Within DFT-PBEsol, a neutral Ni vacancy (V_Ni) in Ti₂Ni₂Ga [P4/mbm, No. 127] (supercell of 30 atoms) is found to have a density of states within about 0.4 eV of the Fermi energy of 0.733 states/eV per atom.

Ag₃In [I4/mmm, No. 139] was studied in hybrid DFT (HSE06) (remark: doubtful: it includes the strain energy of another functional's geometry), where its formation energy equals -0.1 eV/atom.